Calculated properties

We ran HISS on oxygen interstitial close to the amorphous Al2O3/amorphous In3GaZn2O8 interface (3.4 Å into the amorphous In3GaZn2O8 from interface 2, bonded to 1 In + 1 O + 1 Zn at charge 0, bonded to 1 In + 2 Zn at charge -2) (remark: one site in one model; a metastable level in HSE06; the defect moves or rebonds away from this site; not converged with the cell's size; its depth differs with its charge; the same calculation in HSE06 missed its lab check) and found that its transition level above valence band of amorphous In3GaZn2O8 (-1/-2) is 1.30 eV.